Simulation summary

Cl/Si(001)-(2×1), Cl-covered everywhere but the reaction site, reaction GeH3CH3(g) → GeH2CH3* + H* (dissociative adsorption) at the two atoms of one dimer (bare Si and bare Si), 2.36 nm² simulation cell | HSE06-D3(BJ)//r2SCAN+rVV10 with a CCSD(T) cluster correction (remark: not checked against measurements) | energy of adsorption before reaction, with negative values for bound states -0.80 eV | energy of the product relative to the separated reactants -2.69 eV